Relaxed structures from a DFT study of SiH3SiH2 adsorbed on Si-terminated IrSi(011) (axes b < a < c) precovered with 7.6 Si per nm²

They can include metastable forms and reference structures, such as a clean host or a free molecule. Learned potentials proposed many of the starting structures, and made any amorphous part.

A slab (H5Ir48Si62), relaxed in rev-vdW-DF2 with the first 48 atoms held:
115
Lattice="13.176 0 0 -5.5698 11.9409 0 0 0 27.5" pbc="T T F"
Si 6.923 2.416 6
Si -0.296 2.818 6
Si 2.237 5.401 6
Si 8.194 5.803 6
Si -2.449 8.386 6
Si 3.507 8.788 6
Si 6.04 11.371 6
Si -1.179 11.774 6
Ir 0.398 0.6 6.788
Ir 4.62 2.107 6.788
Ir 8.888 3.585 6.788
Ir -0.066 5.092 6.788
Ir 4.201 6.571 6.788
Ir 8.423 8.078 6.788
Ir -0.485 9.556 6.788
Ir 3.737 11.063 6.788
Ir 6.696 0.194 7.05
Ir 10.963 1.672 7.05
Ir 2.009 3.179 7.05
Ir 6.277 4.657 7.05
Ir -2.677 6.164 7.05
Ir 1.59 7.643 7.05
Ir 5.812 9.15 7.05
Ir -3.096 10.628 7.05
Si 2.703 0.961 7.837
Si 8.66 1.364 7.837
Si 11.193 3.947 7.837
Si 3.973 4.349 7.837
Si 6.506 6.932 7.837
Si -0.713 7.334 7.837
Si 1.82 9.917 7.837
Si 7.777 10.319 7.837
Si 12.434 0.724 8.916
Si 5.215 1.126 8.916
Si 7.747 3.709 8.916
Si 0.528 4.111 8.916
Si 3.061 6.694 8.916
Si 9.018 7.096 8.916
Si -1.625 9.68 8.916
Si 4.331 10.082 8.916
Ir 10.131 0.415 9.704
Ir 1.222 1.894 9.704
Ir 5.444 3.401 9.704
Ir 9.712 4.879 9.704
Ir 0.758 6.386 9.704
Ir 5.025 7.864 9.704
Ir -3.929 9.371 9.704
Ir 0.339 10.849 9.704
Ir 7.535 1.521 9.943
Ir 3.307 0.004 10.037
Ir -1.372 2.989 10.024
Ir 2.846 4.503 9.96
Ir 7.11 5.969 10.029
Ir -1.835 7.487 9.967
Ir 2.419 8.951 10.03
Ir 6.651 10.469 9.953
Si 3.518 2.3 10.744
Si 9.525 2.643 10.697
Si -1.167 5.284 10.741
Si 4.825 5.63 10.726
Si 7.322 8.267 10.731
Si 2.647 11.248 10.723
Si -4.55 11.605 10.724
Si 0.141 8.615 10.752
Si 0.079 2.01 11.818
Si 6.021 2.494 11.824
Si 8.561 4.991 11.8
Si 1.343 5.499 11.843
Si 3.851 7.976 11.813
Si -3.333 8.441 11.814
Si -0.803 10.966 11.83
Si 5.155 11.435 11.829
Ir 6.764 0.254 12.491
Ir 2.058 3.234 12.577
Ir -2.628 6.23 12.598
Ir 5.854 9.186 12.55
Ir 10.99 1.702 12.85
Ir 8.327 2.73 12.774
Ir 3.624 5.724 12.827
Ir -3.099 10.657 12.792
Ir 7.445 11.675 12.844
Ir 4.096 1.23 12.889
Ir -0.594 4.229 12.892
Ir 6.282 4.686 12.868
Ir 7.884 7.184 12.878
Ir 1.588 7.69 12.926
Ir -1.034 8.745 12.876
Ir 3.198 10.181 12.888
Si 1.789 1.001 13.599
Si 10.265 3.962 13.562
Si 5.574 6.976 13.588
Si 9.105 0.473 13.706
Si 4.412 3.453 13.742
Si -0.308 6.463 13.728
Si 0.884 10.028 13.678
Si 8.225 9.393 13.771
Si 5.5 0.214 14.624
Si 9.109 6.012 14.639
Si 4.51 9.112 14.645
Si 0.716 3.157 14.658
Si 12.204 1.016 14.81
Si 7.542 3.971 14.775
Si 2.835 6.96 14.836
Si -2.34 9.615 14.763
Si 7.48 1.499 14.959
Si 2.761 4.434 15.015
Si -2.074 7.24 15.037
Si 6.539 10.418 14.982
H 0.794 8.792 16.387
Si -1.855 10.47 16.893
H 3.54 0.011 17.02
Si 0.309 9.723 17.458
H 1.261 10.87 17.555
H -2.859 9.813 17.799
H 0.299 8.982 18.757

A slab (H5Ir48Si62), relaxed in rev-vdW-DF2 with the first 48 atoms held:
115
Lattice="13.176 0 0 -5.5698 11.9409 0 0 0 27.5" pbc="T T F"
Si 6.923 2.416 6
Si -0.296 2.818 6
Si 2.237 5.401 6
Si 8.194 5.803 6
Si -2.449 8.386 6
Si 3.507 8.788 6
Si 6.04 11.371 6
Si -1.179 11.774 6
Ir 0.398 0.6 6.788
Ir 4.62 2.107 6.788
Ir 8.888 3.585 6.788
Ir -0.066 5.092 6.788
Ir 4.201 6.571 6.788
Ir 8.423 8.078 6.788
Ir -0.485 9.556 6.788
Ir 3.737 11.063 6.788
Ir 6.696 0.194 7.05
Ir 10.963 1.672 7.05
Ir 2.009 3.179 7.05
Ir 6.277 4.657 7.05
Ir -2.677 6.164 7.05
Ir 1.59 7.643 7.05
Ir 5.812 9.15 7.05
Ir -3.096 10.628 7.05
Si 2.703 0.961 7.837
Si 8.66 1.364 7.837
Si 11.193 3.947 7.837
Si 3.973 4.349 7.837
Si 6.506 6.932 7.837
Si -0.713 7.334 7.837
Si 1.82 9.917 7.837
Si 7.777 10.319 7.837
Si 12.434 0.724 8.916
Si 5.215 1.126 8.916
Si 7.747 3.709 8.916
Si 0.528 4.111 8.916
Si 3.061 6.694 8.916
Si 9.018 7.096 8.916
Si -1.625 9.68 8.916
Si 4.331 10.082 8.916
Ir 10.131 0.415 9.704
Ir 1.222 1.894 9.704
Ir 5.444 3.401 9.704
Ir 9.712 4.879 9.704
Ir 0.758 6.386 9.704
Ir 5.025 7.864 9.704
Ir -3.929 9.371 9.704
Ir 0.339 10.849 9.704
Ir -1.838 7.491 9.942
Ir 7.538 1.517 9.966
Ir -1.384 2.98 10.03
Ir 2.848 4.498 9.953
Ir 7.11 5.974 10.037
Ir 2.43 8.959 10.024
Ir 6.649 10.474 9.959
Ir -2.263 11.939 10.029
Si 3.519 2.296 10.73
Si -1.155 5.277 10.721
Si 4.823 5.634 10.724
Si 7.322 8.27 10.741
Si 0.151 8.613 10.698
Si 2.635 11.255 10.74
Si -4.548 11.601 10.726
Si 9.514 2.644 10.751
Si 0.048 2.003 11.813
Si 6.039 2.47 11.814
Si 8.568 4.993 11.829
Si 1.351 5.464 11.829
Si 3.881 7.978 11.817
Si -3.352 8.463 11.824
Si -0.813 10.96 11.8
Si 5.145 11.467 11.842
Ir 2.051 3.214 12.548
Ir -2.609 6.222 12.489
Ir 6.744 0.258 12.595
Ir 5.86 9.202 12.572
Ir 6.273 4.684 12.799
Ir 3.641 5.704 12.844
Ir 1.615 7.67 12.85
Ir -1.047 8.7 12.776
Ir 7.426 11.692 12.827
Ir 4.08 1.211 12.877
Ir 10.96 1.716 12.924
Ir 8.338 2.772 12.874
Ir -0.606 4.207 12.886
Ir 7.897 7.197 12.886
Ir 3.208 10.197 12.889
Ir -3.092 10.655 12.867
Si 1.77 1.004 13.587
Si 5.591 6.97 13.599
Si 0.892 9.932 13.562
Si 9.064 0.49 13.728
Si 10.257 4.055 13.674
Si -0.269 6.441 13.706
Si 8.213 9.42 13.74
Si 4.418 3.421 13.769
Si 5.307 0.04 14.638
Si 0.706 3.139 14.643
Si 9.303 6.184 14.62
Si 4.519 9.124 14.654
Si 12.206 0.989 14.835
Si 7.045 3.645 14.765
Si 2.828 6.986 14.811
Si -1.835 9.941 14.777
Si 7.299 1.268 15.037
Si 2.734 4.446 14.981
Si -1.894 7.468 14.959
Si 6.563 10.402 15.012
H 10.19 2.816 16.398
Si 7.545 4.505 16.892
H 7.361 5.986 17.014
Si 9.718 3.779 17.446
H 10.671 4.928 17.497
H 6.551 3.846 17.807
H 9.726 3.076 18.767

A slab (H5Ir48Si62), relaxed in rev-vdW-DF2 with the first 48 atoms held:
115
Lattice="13.176 0 0 -5.5698 11.9409 0 0 0 27.5" pbc="T T F"
Si 6.923 2.416 6
Si -0.296 2.818 6
Si 2.237 5.401 6
Si 8.194 5.803 6
Si -2.449 8.386 6
Si 3.507 8.788 6
Si 6.04 11.371 6
Si -1.179 11.774 6
Ir 0.398 0.6 6.788
Ir 4.62 2.107 6.788
Ir 8.888 3.585 6.788
Ir -0.066 5.092 6.788
Ir 4.201 6.571 6.788
Ir 8.423 8.078 6.788
Ir -0.485 9.556 6.788
Ir 3.737 11.063 6.788
Ir 6.696 0.194 7.05
Ir 10.963 1.672 7.05
Ir 2.009 3.179 7.05
Ir 6.277 4.657 7.05
Ir -2.677 6.164 7.05
Ir 1.59 7.643 7.05
Ir 5.812 9.15 7.05
Ir -3.096 10.628 7.05
Si 2.703 0.961 7.837
Si 8.66 1.364 7.837
Si 11.193 3.947 7.837
Si 3.973 4.349 7.837
Si 6.506 6.932 7.837
Si -0.713 7.334 7.837
Si 1.82 9.917 7.837
Si 7.777 10.319 7.837
Si 12.434 0.724 8.916
Si 5.215 1.126 8.916
Si 7.747 3.709 8.916
Si 0.528 4.111 8.916
Si 3.061 6.694 8.916
Si 9.018 7.096 8.916
Si -1.625 9.68 8.916
Si 4.331 10.082 8.916
Ir 10.131 0.415 9.704
Ir 1.222 1.894 9.704
Ir 5.444 3.401 9.704
Ir 9.712 4.879 9.704
Ir 0.758 6.386 9.704
Ir 5.025 7.864 9.704
Ir -3.929 9.371 9.704
Ir 0.339 10.849 9.704
Ir 2.849 4.506 9.942
Ir 7.535 1.513 9.951
Ir -1.379 2.99 10.032
Ir 7.118 5.974 10.022
Ir -1.84 7.489 9.961
Ir 2.423 8.953 10.028
Ir 6.654 10.47 9.967
Ir -2.269 11.936 10.033
Si 3.531 2.293 10.722
Si 9.509 2.65 10.724
Si -1.168 5.283 10.747
Si 4.84 5.629 10.695
Si 7.322 8.268 10.744
Si 0.139 8.614 10.726
Si 2.637 11.251 10.726
Si -4.547 11.599 10.754
Si 0.083 2.011 11.83
Si 6.041 2.478 11.827
Si 8.571 4.999 11.819
Si 1.333 5.478 11.824
Si 3.877 7.976 11.8
Si -3.346 8.489 11.847
Si -0.843 10.958 11.812
Si 5.155 11.421 11.81
Ir 6.735 0.226 12.536
Ir 2.081 3.24 12.49
Ir -2.628 6.221 12.579
Ir 5.861 9.217 12.605
Ir 10.958 1.702 12.768
Ir 6.305 4.686 12.842
Ir 3.641 5.715 12.772
Ir -1.065 8.71 12.829
Ir 4.082 1.222 12.886
Ir 8.332 2.72 12.85
Ir -0.587 4.214 12.894
Ir 7.896 7.218 12.898
Ir 1.595 7.67 12.867
Ir 3.195 10.166 12.873
Ir -3.103 10.678 12.942
Ir 7.452 11.734 12.872
Si 10.283 3.986 13.602
Si 5.578 6.946 13.562
Si 0.888 9.959 13.584
Si 1.765 1.078 13.685
Si 4.421 3.457 13.702
Si -0.272 6.436 13.743
Si 8.174 9.454 13.732
Si 9.118 0.43 13.775
Si 5.39 0.141 14.638
Si 0.818 3.186 14.631
Si 4.416 8.998 14.64
Si 9.205 6.138 14.659
Si 11.684 0.651 14.753
Si 7.503 4.008 14.814
Si 2.857 6.954 14.774
Si -1.855 9.935 14.843
Si 7.404 1.46 14.944
Si 2.793 4.479 14.954
Si -1.925 7.411 15.016
Si 6.408 10.223 15.053
H -1.28 3.147 16.829
Si 11.838 1.651 16.87
H -0.135 1.122 17.588
H 8.757 1.905 17.616
H 3.941 11.535 17.701
Si 9.881 1.006 18.023
H 10.084 1.131 19.499

A slab (H5Ir48Si62), relaxed in rev-vdW-DF2 with the first 48 atoms held:
115
Lattice="13.176 0 0 -5.5698 11.9409 0 0 0 27.5" pbc="T T F"
Si 6.923 2.416 6
Si -0.296 2.818 6
Si 2.237 5.401 6
Si 8.194 5.803 6
Si -2.449 8.386 6
Si 3.507 8.788 6
Si 6.04 11.371 6
Si -1.179 11.774 6
Ir 0.398 0.6 6.788
Ir 4.62 2.107 6.788
Ir 8.888 3.585 6.788
Ir -0.066 5.092 6.788
Ir 4.201 6.571 6.788
Ir 8.423 8.078 6.788
Ir -0.485 9.556 6.788
Ir 3.737 11.063 6.788
Ir 6.696 0.194 7.05
Ir 10.963 1.672 7.05
Ir 2.009 3.179 7.05
Ir 6.277 4.657 7.05
Ir -2.677 6.164 7.05
Ir 1.59 7.643 7.05
Ir 5.812 9.15 7.05
Ir -3.096 10.628 7.05
Si 2.703 0.961 7.837
Si 8.66 1.364 7.837
Si 11.193 3.947 7.837
Si 3.973 4.349 7.837
Si 6.506 6.932 7.837
Si -0.713 7.334 7.837
Si 1.82 9.917 7.837
Si 7.777 10.319 7.837
Si 12.434 0.724 8.916
Si 5.215 1.126 8.916
Si 7.747 3.709 8.916
Si 0.528 4.111 8.916
Si 3.061 6.694 8.916
Si 9.018 7.096 8.916
Si -1.625 9.68 8.916
Si 4.331 10.082 8.916
Ir 10.131 0.415 9.704
Ir 1.222 1.894 9.704
Ir 5.444 3.401 9.704
Ir 9.712 4.879 9.704
Ir 0.758 6.386 9.704
Ir 5.025 7.864 9.704
Ir -3.929 9.371 9.704
Ir 0.339 10.849 9.704
Ir -1.838 7.491 9.942
Ir 7.538 1.517 9.967
Ir -1.384 2.98 10.03
Ir 2.848 4.499 9.953
Ir 7.11 5.974 10.037
Ir 2.431 8.959 10.024
Ir 6.649 10.474 9.96
Ir -2.263 11.939 10.029
Si 3.519 2.296 10.731
Si -1.156 5.277 10.722
Si 4.823 5.634 10.724
Si 7.321 8.27 10.743
Si 0.152 8.613 10.697
Si 2.635 11.255 10.741
Si -4.548 11.601 10.726
Si 9.514 2.644 10.751
Si 0.048 2.004 11.813
Si 6.039 2.471 11.815
Si 8.568 4.993 11.829
Si 1.351 5.464 11.829
Si 3.882 7.979 11.817
Si -3.353 8.463 11.824
Si -0.812 10.961 11.8
Si 5.146 11.468 11.843
Ir 2.051 3.215 12.549
Ir -2.609 6.223 12.489
Ir 6.744 0.258 12.597
Ir 5.86 9.203 12.575
Ir 6.274 4.685 12.798
Ir 3.641 5.704 12.844
Ir 1.616 7.671 12.85
Ir -1.047 8.7 12.774
Ir 7.426 11.693 12.827
Ir 4.08 1.212 12.878
Ir 10.96 1.717 12.925
Ir 8.338 2.773 12.874
Ir -0.606 4.208 12.887
Ir 7.898 7.198 12.888
Ir 3.208 10.198 12.89
Ir -3.092 10.655 12.868
Si 1.77 1.004 13.588
Si 5.591 6.97 13.6
Si 0.892 9.932 13.562
Si 9.064 0.491 13.727
Si 10.257 4.056 13.676
Si -0.269 6.442 13.705
Si 8.214 9.421 13.741
Si 4.419 3.422 13.77
Si 5.306 0.041 14.639
Si 0.706 3.141 14.644
Si 9.303 6.184 14.622
Si 4.519 9.126 14.656
Si 12.207 0.989 14.835
Si 7.041 3.645 14.766
Si 2.829 6.985 14.811
Si -1.831 9.941 14.776
Si 7.299 1.268 15.038
Si 2.734 4.447 14.982
Si -1.894 7.469 14.959
Si 6.564 10.403 15.014
H 10.188 2.824 16.379
Si 7.538 4.497 16.895
H 7.359 5.978 17.024
Si 9.708 3.759 17.449
H 10.657 4.909 17.535
H 6.541 3.836 17.806
H 9.708 3.024 18.752

A slab (H5Ir48Si62), relaxed in rev-vdW-DF2 with the first 48 atoms held:
115
Lattice="13.176 0 0 -5.5698 11.9409 0 0 0 27.5" pbc="T T F"
Si 6.923 2.416 6
Si -0.296 2.818 6
Si 2.237 5.401 6
Si 8.194 5.803 6
Si -2.449 8.386 6
Si 3.507 8.788 6
Si 6.04 11.371 6
Si -1.179 11.774 6
Ir 0.398 0.6 6.788
Ir 4.62 2.107 6.788
Ir 8.888 3.585 6.788
Ir -0.066 5.092 6.788
Ir 4.201 6.571 6.788
Ir 8.423 8.078 6.788
Ir -0.485 9.556 6.788
Ir 3.737 11.063 6.788
Ir 6.696 0.194 7.05
Ir 10.963 1.672 7.05
Ir 2.009 3.179 7.05
Ir 6.277 4.657 7.05
Ir -2.677 6.164 7.05
Ir 1.59 7.643 7.05
Ir 5.812 9.15 7.05
Ir -3.096 10.628 7.05
Si 2.703 0.961 7.837
Si 8.66 1.364 7.837
Si 11.193 3.947 7.837
Si 3.973 4.349 7.837
Si 6.506 6.932 7.837
Si -0.713 7.334 7.837
Si 1.82 9.917 7.837
Si 7.777 10.319 7.837
Si 12.434 0.724 8.916
Si 5.215 1.126 8.916
Si 7.747 3.709 8.916
Si 0.528 4.111 8.916
Si 3.061 6.694 8.916
Si 9.018 7.096 8.916
Si -1.625 9.68 8.916
Si 4.331 10.082 8.916
Ir 10.131 0.415 9.704
Ir 1.222 1.894 9.704
Ir 5.444 3.401 9.704
Ir 9.712 4.879 9.704
Ir 0.758 6.386 9.704
Ir 5.025 7.864 9.704
Ir -3.929 9.371 9.704
Ir 0.339 10.849 9.704
Ir 2.839 4.493 9.935
Ir 7.537 1.523 9.955
Ir -1.379 2.984 10.031
Ir 7.097 5.965 10.031
Ir -1.838 7.488 9.956
Ir 2.426 8.96 10.039
Ir 6.65 10.47 9.963
Ir -2.262 11.936 10.026
Si 3.526 2.3 10.716
Si 9.516 2.646 10.731
Si -1.159 5.284 10.733
Si 7.325 8.259 10.733
Si 0.145 8.611 10.726
Si 2.638 11.261 10.713
Si -4.542 11.595 10.726
Si 4.8 5.625 10.773
Si 0.061 2.004 11.809
Si 6.033 2.498 11.827
Si 8.552 4.992 11.811
Si 1.377 5.488 11.836
Si 3.884 7.982 11.805
Si -3.341 8.461 11.831
Si -0.821 10.946 11.805
Si 5.152 11.458 11.829
Ir 6.747 0.238 12.533
Ir 2.077 3.225 12.54
Ir -2.621 6.205 12.553
Ir 5.87 9.197 12.573
Ir 4.094 1.201 12.842
Ir 8.313 2.743 12.828
Ir -1.061 8.704 12.825
Ir 3.21 10.2 12.848
Ir 7.429 11.691 12.823
Ir 10.972 1.717 12.889
Ir -0.581 4.213 12.879
Ir 6.282 4.689 12.905
Ir 7.907 7.197 12.895
Ir 1.61 7.706 12.883
Ir -3.089 10.66 12.88
Ir 3.645 5.747 12.951
Si 1.787 0.998 13.579
Si 10.274 3.999 13.595
Si 5.612 6.992 13.59
Si 0.884 9.979 13.588
Si 9.089 0.476 13.723
Si -0.249 6.439 13.746
Si 8.208 9.432 13.728
Si 4.444 3.394 13.758
Si 5.405 0.159 14.632
Si 0.702 3.103 14.633
Si 4.564 9.255 14.629
Si 9.222 6.123 14.655
Si 2.994 7.236 14.738
Si 12.22 1.007 14.812
Si 7.519 3.978 14.841
Si -1.865 9.954 14.827
Si 2.737 4.361 14.916
Si 7.431 1.451 14.988
Si -1.926 7.42 14.985
Si 6.621 10.453 15.079
H 5.73 5.984 16.395
Si 2.817 7.029 17.061
H 1.622 6.248 17.505
Si 4.858 5.984 17.617
H 2.741 8.412 17.638
H 4.641 4.574 18.056
H 5.569 6.737 18.694

A slab (Ir48Si60), relaxed in rev-vdW-DF2 with the first 48 atoms held:
108
Lattice="13.176 0 0 -5.5698 11.9409 0 0 0 27.5" pbc="T T F"
Si 6.923 2.416 6
Si -0.296 2.818 6
Si 2.237 5.401 6
Si 8.194 5.803 6
Si -2.449 8.386 6
Si 3.507 8.788 6
Si 6.04 11.371 6
Si -1.179 11.774 6
Ir 0.398 0.6 6.788
Ir 4.62 2.107 6.788
Ir 8.888 3.585 6.788
Ir -0.066 5.092 6.788
Ir 4.201 6.571 6.788
Ir 8.423 8.078 6.788
Ir -0.485 9.556 6.788
Ir 3.737 11.063 6.788
Ir 6.696 0.194 7.05
Ir 10.963 1.672 7.05
Ir 2.009 3.179 7.05
Ir 6.277 4.657 7.05
Ir -2.677 6.164 7.05
Ir 1.59 7.643 7.05
Ir 5.812 9.15 7.05
Ir -3.096 10.628 7.05
Si 2.703 0.961 7.837
Si 8.66 1.364 7.837
Si 11.193 3.947 7.837
Si 3.973 4.349 7.837
Si 6.506 6.932 7.837
Si -0.713 7.334 7.837
Si 1.82 9.917 7.837
Si 7.777 10.319 7.837
Si 12.434 0.724 8.916
Si 5.215 1.126 8.916
Si 7.747 3.709 8.916
Si 0.528 4.111 8.916
Si 3.061 6.694 8.916
Si 9.018 7.096 8.916
Si -1.625 9.68 8.916
Si 4.331 10.082 8.916
Ir 10.131 0.415 9.704
Ir 1.222 1.894 9.704
Ir 5.444 3.401 9.704
Ir 9.712 4.879 9.704
Ir 0.758 6.386 9.704
Ir 5.025 7.864 9.704
Ir -3.929 9.371 9.704
Ir 0.339 10.849 9.704
Ir 7.533 1.517 9.952
Ir -1.382 2.98 10.029
Ir 2.846 4.502 9.952
Ir 7.108 5.966 10.028
Ir -1.84 7.488 9.951
Ir 2.421 8.95 10.028
Ir 6.65 10.473 9.952
Ir -2.265 11.936 10.028
Si 3.523 2.296 10.722
Si 9.513 2.639 10.729
Si -1.164 5.281 10.72
Si 4.827 5.624 10.727
Si 7.325 8.266 10.722
Si 0.14 8.61 10.728
Si 2.639 11.251 10.721
Si -4.546 11.594 10.727
Si 0.053 1.988 11.808
Si 6.025 2.486 11.83
Si 8.542 4.974 11.808
Si 1.339 5.471 11.829
Si 3.856 7.96 11.808
Si -3.348 8.457 11.83
Si -0.831 10.944 11.808
Si 5.141 11.441 11.83
Ir 6.739 0.225 12.532
Ir 2.053 3.209 12.532
Ir -2.633 6.195 12.529
Ir 5.856 9.18 12.534
Ir 8.307 2.729 12.828
Ir 3.62 5.712 12.824
Ir -1.066 8.699 12.826
Ir 7.424 11.683 12.825
Ir 4.083 1.209 12.864
Ir 10.961 1.696 12.884
Ir -0.604 4.194 12.863
Ir 6.274 4.681 12.885
Ir 7.887 7.18 12.864
Ir 1.589 7.667 12.885
Ir 3.199 10.165 12.864
Ir -3.098 10.652 12.886
Si 1.771 0.999 13.591
Si 10.261 3.986 13.592
Si 5.574 6.969 13.59
Si 0.888 9.955 13.592
Si 9.085 0.449 13.731
Si 4.398 3.433 13.732
Si -0.289 6.419 13.73
Si 8.201 9.404 13.732
Si 5.398 0.145 14.629
Si 0.713 3.131 14.629
Si 9.205 6.115 14.628
Si 4.515 9.103 14.63
Si 12.185 0.987 14.827
Si 7.496 3.976 14.831
Si 2.814 6.959 14.828
Si -1.876 9.943 14.831
Si 7.422 1.439 14.975
Si 2.736 4.425 14.977
Si -1.95 7.409 14.976
Si 6.541 10.394 14.98
